DFT results

At the LAK level, V_O in TaN(001)/a-SiO₂/TaN(001) with 4.0×10¹⁴ cm⁻² extra O (2.0 Å from the outermost atomic plane of the electrode at interface 2, coordinated by 1 Si and 1 Ta, 8.0×10¹³ cm⁻²) (remark: one site in one model; only its sign was checked against measurements) shows an electron Schottky barrier shift (positive if the effective work function rises) of 0.12 eV.
According to HSE06, H_i in an a-SiO₂ stack between TiN(001) electrodes with 1.7 O/nm² in excess (electrode side of interface 1, 3.2 Å from the interface, 8.6×10¹³ /cm²) (remark: one site in one model; only its sign was checked against measurements) has an electron Schottky barrier shift (positive if the effective work function rises) of -0.01 eV.
At the r2SCAN level, O_N in the TiN(001)/m-HfO₂(010)/TiN(001) stack (at interface 1, in the electrode monolayer next to the oxide, with 5 Ti–defect bonds, 9.4×10¹³ cm⁻²) (remark: one site in one model; only its sign was checked against measurements) shows an electron Schottky barrier shift (positive if the effective work function rises) of -0.06 eV.
According to PBEsol, Al on Mo's site in a stack of monoclinic HfO2(010) between Mo(110) electrodes with 5.6 more O per nm² (electrode surface layer at interface 1, local coordination 9×Mo + 2×O, areal concentration 9.4×10¹³ cm⁻²) (remark: one site in one model; only its sign was checked against measurements) has an electron Schottky barrier shift (positive if the effective work function rises) of -0.02 eV.
According to r2SCAN, La on Hf's site in a stack of amorphous HfO₂ between Ru(0001) electrodes (2.6 Å from the outermost atomic plane of the electrode at interface 1, coordinated by 5 O and 3 Ru, 10.5×10¹³ cm⁻²) (remark: one site in one model; includes a wider rearrangement of the stack; only its sign was checked against measurements) has an electron Schottky barrier shift (positive if the effective work function rises) of 0.37 eV.
At the LAK level, an O vacancy in a stack of amorphous SiO2 between Mo(110) electrodes with 1.8 more O per nm² (3.6 Å from the electrode's outer plane at interface 2, in the amorphous SiO2, at a site bonded to 2 Si, 8.9×10¹³ per cm²) (remark: one site in one model; includes a wider rearrangement of the stack; another form of the defect shifts it differently; only its sign was checked against measurements) shows an electron Schottky barrier shift (positive if the effective work function rises) of 0.03 eV.
According to HSE06, interstitial H in a stack of monoclinic ZrO₂(010) sandwiched between TiN(001) electrodes (electrode side of interface 2, 3.6 Å from the interface, 9.2×10¹³ /cm²) (remark: one site in one model; only its sign was checked against measurements) has an electron Schottky barrier shift (positive if the effective work function rises) of 0.03 eV.
At the HSE06 level, C_i in a stack of amorphous SiO₂ between Ru(0001) electrodes at 1.1 excess O per square nanometre (1.0 Å from the outermost atomic plane of the electrode at interface 1, 10.5×10¹³ cm⁻²) (remark: one site in one model; run without spin; only its sign was checked against measurements) shows an electron Schottky barrier shift (positive if the effective work function rises) of 0.13 eV.